We ran HSE06 on BST50 (BaSrTi2O6) (space group Fm-3m, cubic) (remark: doubtful: it includes the strain energy of another functional's geometry) and found that its energy of mixing from SrTiO3 and BaTiO3 in the I4/mcm structure is 6.553 meV/atom.